Within harmonic transition-state theory on optB88-vdW//rev-vdW-DF2, the elementary step SiF2I* → SiFI* + F* at the Ni/Si-terminated (111) surface of NiSi (remark: the same calculation in rev-vdW-DF2 missed its lab check on barriers) is found to have a log10 of the forward rate constant in s⁻¹ (200 °C) of 4.0, a log10 of the forward rate constant in s⁻¹ (300 °C) of 5.4 and a log10 of the forward rate constant in s⁻¹ (400 °C) of 6.5.
Within harmonic transition-state theory on rev-vdW-DF2, SiHCl3* ⟶ SiCl3* + H* at the Si-terminated (011) facet of PtSi (lattice constants b < a < c) (remark: this method missed its lab check on barriers) is found to have a log10 of the forward rate constant in s⁻¹ (200 °C) of 9.5, a log10 of the forward rate constant in s⁻¹ (300 °C) of 9.9, a log10 of the forward rate constant in s⁻¹ (400 °C) of 10.2, a log10 of the backward rate constant in s⁻¹ (300 °C, per site at unit coverages) of -1.3 and a log10 of the reaction probability per collision from the gas (300 °C) of -3.1.
Within harmonic transition-state theory on rev-vdW-DF2, the CHCHCHCHCH + O → CHCHCHCHC + OH reaction with all species adsorbed on W(110) (remark: this method missed its lab check on barriers) is found to have a log10 of the forward rate constant in s⁻¹ (200 °C, per site at unit coverages) of 1.1, a log10 of the forward rate constant in s⁻¹ (300 °C, per site at unit coverages) of 3.2, a log10 of the forward rate constant in s⁻¹ (400 °C, per site at unit coverages) of 4.7 and a log10 of the backward rate constant in s⁻¹ (300 °C, per site at unit coverages) of 9.5.
Within harmonic transition-state theory on optB88-vdW//rev-vdW-DF2, surface decomposition of SiI3* to SiI2* + I* on the Si termination of tetragonal-phase MoSi2(112) (remark: the same calculation in rev-vdW-DF2 missed its lab check on barriers) is found to have a log10 of the forward rate constant in s⁻¹ (200 °C) of 9.8, a log10 of the forward rate constant in s⁻¹ (300 °C) of 10.4 and a log10 of the forward rate constant in s⁻¹ (400 °C) of 10.8.
Within harmonic transition-state theory on RPBE//rev-vdW-DF2, the surface reaction MoBr4(ads) + SiCl3(ads) → MoBr3(ads) + SiBrCl3(ads) on Si-terminated Mo3Si(110) is found to have a log10 of the forward rate constant in s⁻¹ (200 °C, per site at unit coverages) of 2.4, a log10 of the forward rate constant in s⁻¹ (300 °C, per site at unit coverages) of 4.2 and a log10 of the forward rate constant in s⁻¹ (400 °C, per site at unit coverages) of 5.4.
C6* (ring) → C6* (chain) on Rh(111) (chain-C6: a chain of bare carbon atoms, ring-C6: a ring of bare carbon atoms) was studied in harmonic transition-state theory on RPBE//rev-vdW-DF2, where its log10 of the forward rate constant in s⁻¹ (200 °C) equals 1.9, its log10 of the forward rate constant in s⁻¹ (300 °C) equals 4.0, its log10 of the forward rate constant in s⁻¹ (400 °C) equals 5.5 and its log10 of the backward rate constant in s⁻¹ (300 °C) equals -2.5.
Within harmonic transition-state theory on optB88-vdW//rev-vdW-DF2, cleavage of the bond between Al and one N(CH3)2 ligand in Al(N(CH3)2)2(Me-amd)* yielding Al(N(CH3)2)(Me-amd)* and N(CH3)2* on the Al/Sc termination of Al3Sc(111) (Me-amd: N,N'-dimethylacetamidinate) (remark: the same calculation in rev-vdW-DF2 missed its lab check on barriers; the barrier may be too low, as DFT didn't follow the whole path) is found to have a log10 of the forward rate constant in s⁻¹ (200 °C) of 9.0, a log10 of the forward rate constant in s⁻¹ (300 °C) of 9.6, a log10 of the forward rate constant in s⁻¹ (400 °C) of 10.1, a log10 of the backward rate constant in s⁻¹ (300 °C, per site at unit coverages) of 4.7 and a log10 of the reaction probability per collision from the gas (300 °C) of 0.0.
Within harmonic transition-state theory on optB88-vdW//rev-vdW-DF2, NH3(a) + I(a) → NH2(a) + HI(a) on TaSi2(10-12) (Si-terminated) (remark: the same calculation in rev-vdW-DF2 missed its lab check on barriers; the surface itself rearranges) is found to have a log10 of the forward rate constant in s⁻¹ (200 °C, per site at unit coverages) of -2.0, a log10 of the forward rate constant in s⁻¹ (300 °C, per site at unit coverages) of 0.6 and a log10 of the forward rate constant in s⁻¹ (400 °C, per site at unit coverages) of 2.4.
Within harmonic transition-state theory on RPBE//rev-vdW-DF2, the reaction HCOOH* → HCO* + OH* on Mo(110) precovered with 10.7 O per nm² (1.12 nm² cell) (remark: the layer rearranges into a lower form than its reference; the layer has a lower arrangement that the search missed; the barrier may be far too high, as the path may not begin at the reactant's lowest pose; counts from the reactant's rearranged layer; the top may be too high, as its layer is in a higher form than the reactant's) is found to have a log10 of the forward rate constant in s⁻¹ (200 °C) of 0.3, a log10 of the forward rate constant in s⁻¹ (300 °C) of 2.5 and a log10 of the forward rate constant in s⁻¹ (400 °C) of 4.0.
Within harmonic transition-state theory on rev-vdW-DF2, the reaction TiI* + H* → Ti* + HI* on Si-terminated TiSi(210) (axes b < c < a) (remark: this method missed its lab check on barriers; probably too high; no saddle, and the path may rise further) is found to have a log10 of the forward rate constant in s⁻¹ (200 °C, per site at unit coverages) of -10.5, a log10 of the forward rate constant in s⁻¹ (300 °C, per site at unit coverages) of -6.1, a log10 of the forward rate constant in s⁻¹ (400 °C, per site at unit coverages) of -3.0 and a log10 of the backward rate constant in s⁻¹ (300 °C, per site at unit coverages) of 12.3.
Within harmonic transition-state theory on rev-vdW-DF2, the dissociation step *Rh(CH2CHCH2)(CH2CHCH) → *Rh(CH2CHCH2) + *CH2CHCH on the (110) facet of RhAl terminated by both Al and Rh (remark: this method missed its lab check on barriers; no saddle, as the path falls straight to the products) is found to have a log10 of the forward rate constant in s⁻¹ (200 °C) of 1.5, a log10 of the forward rate constant in s⁻¹ (300 °C) of 3.5, a log10 of the forward rate constant in s⁻¹ (400 °C) of 5.0 and a log10 of the backward rate constant in s⁻¹ (300 °C, per site at unit coverages) of 12.5.
Within harmonic transition-state theory on optB88-vdW//rev-vdW-DF2, the reaction Ru(PhEt)(chd)* → Ru(cyclo[C(CHCH3)CHCHCHCHCH])(chd)* + H* on Ru(0001) precovered with 5.0 O per nm² (1.59 nm² cell, PhEt: ethylbenzene, chd: 1,3-cyclohexadiene) (remark: the same calculation in rev-vdW-DF2 missed its lab check on clean surfaces' barriers; may be too fast, as any rise to the separated fragments isn't counted) is found to have a log10 of the forward rate constant in s⁻¹ (200 °C) of 8.6, a log10 of the forward rate constant in s⁻¹ (300 °C) of 9.3 and a log10 of the forward rate constant in s⁻¹ (400 °C) of 9.9.
the reaction TaF5* + H* → TaF4* + HF* on Al-terminated Al3Ta(110) was studied in harmonic transition-state theory on rev-vdW-DF2 (remark: this method missed its lab check on barriers; the saddle has no imaginary mode on a rigid slab), where its log10 of the forward rate constant in s⁻¹ (200 °C, per site at unit coverages) equals -4.8, its log10 of the forward rate constant in s⁻¹ (300 °C, per site at unit coverages) equals -1.7, its log10 of the forward rate constant in s⁻¹ (400 °C, per site at unit coverages) equals 0.4 and its log10 of the backward rate constant in s⁻¹ (300 °C, per site at unit coverages) equals 6.8.
Within harmonic transition-state theory on RPBE//rev-vdW-DF2, the H2O + Cl → HCl + OH reaction with all species adsorbed on Al/Ir-terminated IrAl(110) (remark: no saddle, and the path may rise further) is found to have a log10 of the forward rate constant in s⁻¹ (200 °C, per site at unit coverages) of 2.3, a log10 of the forward rate constant in s⁻¹ (300 °C, per site at unit coverages) of 3.9, a log10 of the forward rate constant in s⁻¹ (400 °C, per site at unit coverages) of 5.0 and a log10 of the backward rate constant in s⁻¹ (300 °C, per site at unit coverages) of 9.1.
CH2N* → CH2* + N* on TiN(100) (N/Ti-terminated) was studied in harmonic transition-state theory on r2SCAN+rVV10//rev-vdW-DF2 (remark: the same calculation in rev-vdW-DF2 missed its lab check on barriers; a much lower path may exist), where its log10 of the forward rate constant in s⁻¹ (200 °C) equals -16.9, its log10 of the forward rate constant in s⁻¹ (300 °C) equals -11.8, its log10 of the forward rate constant in s⁻¹ (400 °C) equals -8.3 and its log10 of the backward rate constant in s⁻¹ (300 °C, per site at unit coverages) equals 6.6.
the reaction ring-C6* → chain-C6* on Si-terminated MnP-type RhSi(011) (axes b < a < c) (chain-C6: a chain of bare carbon atoms, ring-C6: a ring of bare carbon atoms) was studied in harmonic transition-state theory on optB88-vdW//rev-vdW-DF2 (remark: the same calculation in rev-vdW-DF2 missed its lab check on barriers), where its log10 of the forward rate constant in s⁻¹ (200 °C) equals 6.9, its log10 of the forward rate constant in s⁻¹ (300 °C) equals 8.1, its log10 of the forward rate constant in s⁻¹ (400 °C) equals 8.9 and its log10 of the backward rate constant in s⁻¹ (300 °C) equals -0.1.
the reaction MoO2(NH3)* → MoO2(NH2)* + H* on Mo/N-terminated β-Mo2N(001) was studied in harmonic transition-state theory on r2SCAN+rVV10//rev-vdW-DF2 (remark: the same calculation in rev-vdW-DF2 missed its lab check on barriers), where its log10 of the forward rate constant in s⁻¹ (200 °C) equals -2.0, its log10 of the forward rate constant in s⁻¹ (300 °C) equals 0.4, its log10 of the forward rate constant in s⁻¹ (400 °C) equals 2.1 and its log10 of the backward rate constant in s⁻¹ (300 °C, per site at unit coverages) equals -2.5.
the elementary step CoI2* → CoI* + I* at the Al/Co-terminated (110) surface of CoAl was studied in harmonic transition-state theory on optB88-vdW//rev-vdW-DF2 (remark: the same calculation in rev-vdW-DF2 missed its lab check on barriers), where its log10 of the forward rate constant in s⁻¹ (200 °C) equals 8.9, its log10 of the forward rate constant in s⁻¹ (300 °C) equals 9.5 and its log10 of the forward rate constant in s⁻¹ (400 °C) equals 10.0.
the reaction BN(C(CH3)(NCH(CH3)2))(CH(CH3)2)* → iPr-amd* + B* on Co(0001) (iPr-amd: N,N'-diisopropylacetamidinate) was studied in harmonic transition-state theory on r2SCAN+rVV10//rev-vdW-DF2 (remark: the same calculation in rev-vdW-DF2 missed its lab check on barriers), where its log10 of the forward rate constant in s⁻¹ (200 °C) equals -6.8, its log10 of the forward rate constant in s⁻¹ (300 °C) equals -3.4, its log10 of the forward rate constant in s⁻¹ (400 °C) equals -1.0 and its log10 of the backward rate constant in s⁻¹ (300 °C, per site at unit coverages) equals 8.7.
Within harmonic transition-state theory on r2SCAN+rVV10//rev-vdW-DF2, Pt(CH2)(a) → Pt(a) + CH2(a) on the (111) face of platinum (remark: the same calculation in rev-vdW-DF2 missed its lab check on barriers) is found to have a log10 of the forward rate constant in s⁻¹ (200 °C) of 4.6, a log10 of the forward rate constant in s⁻¹ (300 °C) of 6.1, a log10 of the forward rate constant in s⁻¹ (400 °C) of 7.1 and a log10 of the backward rate constant in s⁻¹ (300 °C, per site at unit coverages) of 8.5.
Within harmonic transition-state theory on rev-vdW-DF2, the reaction NiO(Cp)* → Ni(Cp)* + O* on Ni(111) (remark: this method missed its lab check on barriers) is found to have a log10 of the forward rate constant in s⁻¹ (200 °C) of 9.6, a log10 of the forward rate constant in s⁻¹ (300 °C) of 10.3, a log10 of the forward rate constant in s⁻¹ (400 °C) of 10.8 and a log10 of the backward rate constant in s⁻¹ (300 °C, per site at unit coverages) of 9.4.
the reaction W((CH3)3CN)2(N(CH3)2)2* → W(CH3C(CH2)(CH3)N)((CH3)3CN)(N(CH3)2)2* + H* on Si-terminated tetragonal WSi2(112) was studied in harmonic transition-state theory on rev-vdW-DF2 (remark: this method missed its lab check on barriers), where its log10 of the forward rate constant in s⁻¹ (200 °C) equals -3.1, its log10 of the forward rate constant in s⁻¹ (300 °C) equals -0.4, its log10 of the forward rate constant in s⁻¹ (400 °C) equals 1.6, its log10 of the backward rate constant in s⁻¹ (300 °C, per site at unit coverages) equals -8.5 and its log10 of the reaction probability per collision from the gas (300 °C) equals -0.5.
the CCHCH2CCCH2CHC + O → CCHCH2CCCHCHC + OH reaction with all species adsorbed on Ir(211) was studied in harmonic transition-state theory on rev-vdW-DF2 (remark: this method missed its lab check on barriers), where its log10 of the forward rate constant in s⁻¹ (200 °C, per site at unit coverages) equals 2.5, its log10 of the forward rate constant in s⁻¹ (300 °C, per site at unit coverages) equals 4.3, its log10 of the forward rate constant in s⁻¹ (400 °C, per site at unit coverages) equals 5.6 and its log10 of the backward rate constant in s⁻¹ (300 °C, per site at unit coverages) equals 0.2.
Within harmonic transition-state theory on optB88-vdW//rev-vdW-DF2, SiHCl(ads) → SiH(ads) + Cl(ads) on Si-terminated C54-phase TiSi2(111) (remark: the same calculation in rev-vdW-DF2 missed its lab check on barriers; no saddle, as the path falls straight to the products) is found to have a log10 of the forward rate constant in s⁻¹ (200 °C) of 6.4, a log10 of the forward rate constant in s⁻¹ (300 °C) of 7.4, a log10 of the forward rate constant in s⁻¹ (400 °C) of 8.1 and a log10 of the backward rate constant in s⁻¹ (300 °C, per site at unit coverages) of 9.7.